| Compound | Symmetry | System | Functional | Remark | Highest phonon wavenumber at q = 0 (without LO–TO splitting) [1/cm] |
|---|---|---|---|---|---|
| CuInCl4 | I-4, no. 82 | - | DFT (PBEsol) | without LO-TO splitting | 307 |
| FrLaO2 | P6_3/mmc, no. 194 | keeping the FrYO2 lattice | r²SCAN+D3(BJ)-ATM | without LO-TO splitting | 496 |
| Zr4N3O | Cmmm | - | DFT (PBEsol) | without LO-TO splitting | 609 |
| Ca2Rh2Hg | Immm, no. 71 | - | HISS | without LO-TO splitting | 217 |